Calculations on the gas-phase dissociative electron attachment e⁻ + Si(NMe2)(OMe)2 → Si(OMe)2 + NMe2⁻ with B2GP-PLYP-D3(BJ)//ωB97X-D3(BJ) (remark: not checked against measurements) yield a thermodynamic threshold energy at 0 K of 1.50 eV.

Calculations on one Bi atom on free-standing monolayer 1H-WS2 with one W vacancy with HSE06+rVV10 on r2SCAN+rVV10 geometries (remark: the same calculation in r2SCAN+rVV10 missed its lab check) yield an adsorption energy at the most stable site, relative to the isolated atom (positive = bound) of 3.88 eV, a penetration transition-state energy vs. free atom of -1.46 eV, a lowest-energy-site energy with respect to an adatom on the pristine monolayer of -3.56 eV and a saddle-point energy for permeation through the sheet, relative to an adatom on the pristine sheet of -1.14 eV.

With transition-state theory on PBE0-D3(BJ) on r2SCAN+rVV10 geometries, we obtain for one Kr atom in hydrogenated amorphous carbon (a-C:H) with 36% H (modelled as C96H54) (remark: not checked against measurements; the glass is a bond-switching model; uncertain by an order of magnitude or more; a real film may be far more permeable) a common logarithm of the infinite-dilution permeability in mol m⁻¹ s⁻¹ Pa⁻¹ at T = 25 °C (median of 5 supercells) of -60.0, a common logarithm of the infinite-dilution permeability in mol m⁻¹ s⁻¹ Pa⁻¹ at T = 200 °C (median of 5 supercells) of -43.1 and a common logarithm of the infinite-dilution permeability in mol m⁻¹ s⁻¹ Pa⁻¹ at T = 400 °C (median of 5 supercells) of -34.5.

Calculations on the appearance of H⁺ from gaseous SiH2Cl under electron impact (co-products: SiHCl + 2 e⁻) with CCSD(T)//ωB97X-D3(BJ) (remark: not checked against measurements) yield a thermodynamic threshold energy at 0 K of 16.09 eV.

With RPBE on rescaled rev-vdW-DF2 geometries, we obtain for a single substitutional Sb impurity in the surface plane of Ta(110) (remark: the same calculation in rev-vdW-DF2 missed its lab check on pure metals) a Sb-on-Ta defect formation energy E_f (chemical potentials: gas-phase SbH3 − 3/2 H2 for Sb, elemental solid for Ta) of -2.70 eV and a segregation energy E_seg with respect to the same type of site at a depth of 4.6 Å (negative if this site is favoured) of -1.57 eV.

With r2SCAN+rVV10, we obtain for the reaction RuCp2 → C10H9Ru* + H* (dissociative adsorption) on pristine Ru(0001) surface (1.01 nm² cell) (remark: not checked against measurements) a pre-reaction adsorption energy, negative when bound of -1.31 eV and a reaction energy with the separated reactants as the zero of energy, to the product of -1.98 eV.

Calculations on the gas-phase dissociation V(OMe)3⁺ → V(OMe)2 + OCH3⁺ (rearranged) with ωB97M-V//ωB97X-D3(BJ) (remark: not checked against measurements) yield a dissociation energy (T = 0 K) of 3.76 eV.

Calculations on an ordered monolayer of the phosphonic acid C12H11O3P (R-PO(OH)2 → RPO3H* + ½ H2, R = biphenyl-4-yl) on clean molybdenum (110) surface (4.77 molecules per nm², 2 per cell) with rev-vdW-DF2 (remark: this kind of calculation missed its lab check; such tilts were far too large) yield a mean chain tilt from the substrate normal of 10 degrees.

Calculations on the gas-phase dissociative ionization e⁻ + InMe3 → InMe2⁺ + CH3 + 2 e⁻ with B2GP-PLYP-D3(BJ)//ωB97X-D3(BJ) (remark: not checked against measurements) yield a thermodynamic threshold energy at 0 K of 8.41 eV.

Calculations on the point defect Ir_Al in sapphire (Al2O3) (net spin 1 μB at charge -3 and 0 μB at charge -4) with HSE06 hybrid DFT (remark: one charge is never the lowest (negative U); an unsure charge correction) yield a mass-weighted atomic displacement between the relaxed -3 and -4 charge states of 8.52 amu^½ Å and a maximum atomic displacement between charge states -3 and -4 of 0.98 angstrom.

With r2SCAN meta-GGA, we obtain for an O atom (bonded to 2 In and 2 Zn; 2.65 Å from the defect) at interstitial H (charge -1; as a hydroxyl; nearest metals In at 2.6 Å, Zn at 2.6 Å, Ga at 2.7 Å, In at 2.7 Å and In at 2.7 Å) in InGaZnO4 in the amorphous state (remark: not checked against measurements; a learned potential made the glass; metals trap two of the electrons, and in HSE06 such forms are almost never as stable as charge +1; without the cell's charged background, about 0.2 eV higher per unit of positive charge; with the core hole its sign may differ) an initial-state oxygen 1s core-electron binding energy minus its mean value in the film without defects of 0.11 eV and an O 1s BE shift (initial state only, same atom, defective minus pristine) of -0.34 eV.

With r2SCAN meta-GGA, we obtain for Ru at the coincidence interface of Cu(111) with Ru(0001) (one solute atom per 0.72 nm², matched at 13:12 surface cells, rotated by 16.1°, Ru strained by -2.7% and -2.7%) (remark: this method missed its lab check; an idealized interface, with no sites tried inside the Ru; the conductor would break within itself first) a Rice-Wang change in work of separation per solute atom, solute on the Cu fracture surface (negative if embrittling) of 0.53 eV and a change in the Griffith work of interfacial separation due to the solute (solute on the Cu fracture surface) of 0.12 J/m².

Calculations on gaseous Ge(OH)3⁻ (singlet, anion of: trihydroxogermanium) with ωB97X-D3(BJ) yield a zero-point vibrational energy (ZPVE) of 1.081 eV, a lowest vibrational frequency in the harmonic approximation of 171 cm⁻¹ and a highest harmonic frequency of 3850 cm⁻¹.

With r2SCAN+rVV10, we obtain for one CO molecule in phosphosilicate glass with one P to eight Si (modelled as Si32P4O74) (at one cell's lowest site, centred 3.05 Å from the nearest atom of the undisturbed glass, closest contact O to O 3.08 Å) (remark: not checked against measurements; the glass is a bond-switching model) a ΔE_sol (free gas → dissolved state, negative if exothermic) of -0.30 eV and a vibrational zero-point contribution to the solution energy E_sol of 0.03 eV.

With HSE06 hybrid DFT, we obtain for Cr_i migration in diamond (C) (path: the lowest for long-range travel, charge 0) (remark: a rival form or path lies close; the same calculation in r2SCAN missed its lab check) a lowest eigenvalue of the saddle-point elastic dipole tensor relative to the orientation-averaged ground state (positive for lattice expansion) of -15.5 eV, a middle eigenvalue of ΔP = P_saddle − ⟨P_ground state⟩, with ⟨ ⟩ the average over orientations (positive for lattice expansion) of 9.0 eV and a largest principal value of the saddle-point elastic dipole tensor relative to the orientationally averaged ground-state dipole tensor (positive for lattice expansion) of 14.0 eV.

Calculations on gaseous MoS⁻ (sextet, anion of: molybdenum monosulfide) with ωB97M-V//ωB97X-D3(BJ) (remark: the quartet is spin-contaminated, so the true gap may differ much) yield a quartet-state electronic energy with respect to the sextet state of 0.32 eV.

With LAK on r2SCAN geometries, we obtain for an O atom (bonded to 1 Ga and 3 Zn at 1.83 to 2.25 Å) in a-InGaZnO (In:Ga:Zn = 1:3:6) (defect-free, quenched sample 1) (remark: such values missed their lab check; a learned potential made the glass) a ¹⁷O C_Q of 2.43 MHz.

Calculations on the vapor-phase elimination of atomic Cl from WClBr to give WBr with PBE0-D3(BJ)//ωB97X-D3(BJ) (remark: not checked against measurements; a ground state's spin is unsure) yield a D_0 of 4.49 eV.

Calculations on the gas-phase ion-pair formation e⁻ + TMDSO → (CH3)2SiHOSiH(CH2)CH3⁺ (rearranged) + H⁻ + e⁻ (parent molecule: 1,1,3,3-tetramethyldisiloxane) with CCSD(T)//ωB97X-D3(BJ) (remark: not checked against measurements) yield a thermodynamic threshold energy at 0 K of 9.18 eV.

With HSE06 on r2SCAN geometries, we obtain for InP (F-43m) at 6.25% Ge occupancy of the P site (1.2×10²¹ Ge atoms per cm³) (periodic array of neutral dopants, at the undoped r2SCAN+rVV10 lattice, no spin-orbit coupling) (remark: not checked against measurements) a host-core-aligned shift of the valence band maximum (VBM) with doping of 0.293 eV, an unfolded weight at the valence band edge Ev of 85 %, a Ge share of the VB edge of 13 %, a host-core-aligned shift of the conduction band minimum (CBM) with doping of 0.123 eV, an unfolded weight at the conduction band edge Ec of 97 % and a Ge share of the CB edge of 2.6 %.

With HSE06 on r2SCAN geometries, we obtain for an O atom (bonded to 4 In; 3.26 Å from the defect) (the lower in coupling of 2 such) at interstitial H (charge +1; as a hydroxyl; nearest metals In at 2.4 Å, In at 2.6 Å, In at 2.7 Å, In at 2.7 Å and Ga at 2.9 Å) in amorphous In-Ga oxide (In:Ga = 2:1) (remark: such values missed their lab check; a learned potential made the glass) a ¹⁷O C_Q of -2.30 MHz.

With RPBE, we obtain for cubic Ni2NbAl in Fm-3m (remark: not checked against measurements; the lattice has imaginary phonons at 295 K in one or more functionals) a ρ₀λ product (constant mean free path approximation) of 13.0 ×10⁻¹⁶ Ω m².

Calculations on GaN (wurtzite), La content 8.33% of cation sites ((0001) film at -1% biaxial strain, one quasi-random Ga44La4N48 cell, uniform polarization reversal through the layered hexagonal structure) with DFT (PBEsol) (remark: not checked against measurements) yield an activation barrier for ferroelectric switching of 508.0 meV per formula unit, a ΔE between final and initial polarization states, E_final − E_initial, with dopants kept on their original sites of 1.0 meV per formula unit and a c-axis spontaneous polarization, half the polarization change on switching of 130.2 μC cm⁻².

Calculations on an O atom (bonded to 2 In and 1 Ga; 3.41 Å from the defect) at an O vacancy (charge +2; the missing O was bonded to 2 In and 1 Zn; nearest metals In at 2.3 Å, In at 2.4 Å, Zn at 2.8 Å, In at 2.8 Å and In at 3.1 Å) in a-InGaZnO (In:Ga:Zn = 2:1:2) with HSE06 on r2SCAN geometries (remark: such values missed their lab check; a learned potential made the glass) yield a ¹⁷O C_Q of 4.68 MHz.

With rev-vdW-DF2//r2SCAN+rVV10, we obtain for SiMe2Cl2 adsorbed on hydroxylated monoclinic HfO2(-111), with 2.3 terminal OH and 2.3 bridging OH per nm² (coverage 0.76 per nm², reacted: split into SiC2H6Cl (on Hf and O) and Cl (on Hf), 1 Si-Cl bond opened) (remark: not checked against measurements; other products may be lower) an adsorption energy with surface reaction, referenced to the gas-phase molecule (exothermic negative) of -1.87 eV.

Calculations on the gas-phase reaction Sc(N(CH3)2)3 → ScH(N(CH3)2)2 + CH3NCH2 with transition-state theory on PBE0-D3(BJ) with Lindemann falloff (remark: the same calculation in ωB97M-V missed its lab check on main-group rates; the saddle lies below the separated products) yield a log10 of the upper limit to the rate constant in s⁻¹ at 300 °C in 100 Pa of N2 of 0.7.

With r2SCAN+rVV10, we obtain for the reaction Ru(tmm)(CO)3 → Ru(tmm)(CO)2* + CO* (Ru(tmm)(CO)3 = tricarbonyl(trimethylenemethane)ruthenium) at a full inhibitor layer of CF3COOH (bound by CF3COOH → C2O2F3* + ½ H2; 6.1 per nm²) on pristine Cu(111) (1.48 nm² cell) (remark: not checked against measurements; a surface atom is drawn up, over an unknown barrier; an unconfirmed saddle) a transition-state energy relative to the separated reactants of 1.94 eV, an activation energy Ea referenced to the adsorbed state of 2.28 eV and an inhibitor-induced shift in transition-state energy (inhibited minus uninhibited surface, each at its best site) of 2.70 eV.

Calculations on an O atom (bonded to 1 In, 1 Ga and 2 Zn; 2.47 Å from the defect) at an O vacancy (charge 0; the missing O was bonded to 1 In, 1 Ga and 1 Zn; nearest metals Ga at 1.5 Å, In at 1.7 Å, Zn at 2.0 Å, Ga at 3.1 Å and Zn at 3.5 Å) in a-InGaZnO (In:Ga:Zn = 2:1:1) with r2SCAN meta-GGA (remark: not checked against measurements; a learned potential made the glass; with the core hole its sign may differ) yield an initial-state oxygen 1s core-electron binding energy minus its mean value in the film without defects of 0.26 eV and an O 1s BE shift (initial state only, same atom, defective minus pristine) of 0.09 eV.

Calculations on the surface reaction cyclo[CH(CH2CH3)CH2CH2CH2CH2](ads) → cyclo[C(CH2CH3)CH2CH2CH2CH2](ads) + H(ads) on Rh(211) with harmonic transition-state theory on RPBE//rev-vdW-DF2 (remark: the reactant is unbound in this method, so this means little) yield a base-10 logarithm of the forward reaction rate constant in s⁻¹ at 200 °C of 6.0, a base-10 logarithm of the forward reaction rate constant in s⁻¹ at 300 °C of 7.1 and a base-10 logarithm of the forward reaction rate constant in s⁻¹ at 400 °C of 7.8.

Calculations on HfCl4 adsorbed on a full inhibitor layer of butanethiol (bound by BuSH + OH* → C4H9S* + H2O; 5.7 per nm²), less one molecule per cell, on Co native oxide surface model: wurtzite CoO(0001), 5.7 OH/nm², all bridging (1.40 nm² cell) with r2SCAN+rVV10 (remark: not checked against measurements; includes a rearrangement of the surface) yield a ΔE_ads for the molecularly adsorbed state (negative = stable) of -1.04 eV.

With B2GP-PLYP-D3(BJ)//ωB97X-D3(BJ), we obtain for the gas-phase dissociative electron attachment e⁻ + Ni(CNMe) → Ni⁻ + CNMe (CNMe: methyl isocyanide) (remark: not checked against measurements; the double hybrid and the other functionals disagree) a thermodynamic threshold energy at 0 K of 1.61 eV.

With rev-vdW-DF2, we obtain for the reaction MoO* → Mo* + O* on Mo/N-terminated β-Mo2N(001) (remark: this method puts whole depositions too far uphill) a ΔEr (each adsorbed species calculated separately) of 0.79 eV.